Simulation summary

Q: What does DFT (PBE) give for Pt (Fm-3m)?
A: The compression modulus is 257 GPa.
Experimentally, it has a bulk modulus of 276 GPa (fcc, 298 K, annealed).

Task: estimate the DFT (PBE) result for TiMnO$_3$ (#161) ((0001) biaxial strain, ε = +1.5%) (remark: doubtful).
Answer: hole eff. mass (directional harmonic avg.) 4.765 m_e

Task: estimate the DFT (r2SCAN) result for otavite (CdCO$_3$) ((10$\bar{1}$0) plane strained biaxially by +1.5%, remaining dimensions unchanged).
Answer: calculated smallest direct gap 4.197 eV

Q: What does DFT (r2SCAN) give for CrIn$_2$F$_4$ (#139)?
A: The cell volume per atom is 18 Å^3/atom.

Q: What does SevenNet-l3i5 (machine-learned potential) give for Ru$_2$CoSi$_6$ (#164) (remark: without LO-TO splitting)?
A: The highest optical phonon frequency at Γ is 420 cm-1.

Task: estimate the DFT (PBEsol) result for an atomically thin sheet of Sn$_2$VS$_6$ (in-plane ε$_{xx}$ = ε$_{yy}$ = -1%) (remark: doubtful).
Answer: mean density of states in a window of roughly ±0.2 eV centred on E$_F$ 0.431 states/eV per atom, energy difference ΔE with respect to the unstrained lattice 2.203 meV/atom and mean in-plane stress (σ$_{xx}$ + σ$_{yy}$)/2 (negative in compression) -0.930 N/m

Q: What does CHGNet 0.3.0 (machine-learned potential) give for SrCaTi2O6 (I-42m) (-0.5% uniaxial strain along [110])?
A: The energy difference ΔE with respect to the unstrained lattice is -0.182 meV/atom and the applied uniaxial stress (σ > 0 for tension) is -0.500 GPa.

Task: estimate the DFT (PBEsol) result for Pt3N (P6322) (on the lattice of Ni3N).
Answer: average nearest-neighbor distance ⟨d$_{NN}$⟩ 1.885 Å and average of the 2 shortest interatomic distances from the Pt site 1.885 Å